First-principles data

crystal & theory & remark & result \\
\hline
Cl on S's site beside a vacancy of S in the same plane in free-standing monolayer 2H-MoS2 & hybrid DFT (HSE06) & a lower bound, as the guest's own compounds aren't counted; not checked against measurements & formation energy when neutral (Mo-rich, with Cl from Cl2 gas) 0.71 eV; formation energy when neutral (S-rich, with Cl from Cl2 gas) 3.63 eV \\
Cr on Mo's site beside a vacancy of Se in free-standing monolayer 2H-MoSe2 & hybrid DFT (HSE06) & a hybrid suits the metal reservoir poorly; not checked against measurements & formation energy when neutral (from bcc Cr, bcc Mo and solid Se) 3.83 eV \\
vanadium on W's site beside C on S's site in free-standing monolayer 2H-WS2 & r2SCAN+rVV10 & not checked against measurements & formation energy when neutral (from bcc V, graphite, bcc W and α-S) 3.62 eV \\
substrate-free 1L 2H-WSe$_{2}$ containing an intralayer Li interstitial & hybrid DFT (HSE06) & the same atoms are lower as another defect; not checked against measurements & formation energy when neutral (from bcc Li) 3.37 eV \\